Q: What does GGA-PBEsol give for F at the Cl position in a sheet of ZrSe<sub>2</sub>Cl<sub>2</sub> (doped with 8.33% fluorine)?
A: The valence band maximum below the vacuum level is 5.86 eV.

Task: estimate the HSE06 hybrid DFT result for an orthorhombic AgInSe<sub>2</sub>(010) slab (t<sub>film</sub> = 8.5 Å).
Answer: valence band maximum below the vacuum level 6.18 eV